First-principles data

formula; symmetry; theory; frequency ω of the strongest infrared-active mode [cm⁻¹]; IR intensity of the most intense mode [km/mol]; total infrared intensity [km/mol]; max. polar LO freq. [cm⁻¹]
BiZrO4; P-1; r²SCAN; 290; 1171; 7382; 734